Calculated properties

When a hydrogen–gallium defect pair ($\mathrm{H_{i}}$–$\mathrm{Ga_{Mg}}$) in MgO (charge -1, spin 1/2, about C3v symmetry, nucleus: Mg with 6 O at 1.94 to 2.13 Å, 4.21 Å from the atom with the most spin, mean of 3 alike) is calculated with PBEsol on HSE06 geometries (remark: this charge is never the stable one; the isotropic part lacks core polarization), the isotropic ²⁵Mg hyperfine coupling a is -3.63 MHz and the axial ²⁵Mg hyperfine coupling b (A∥ = a + 2b) is -0.12 MHz.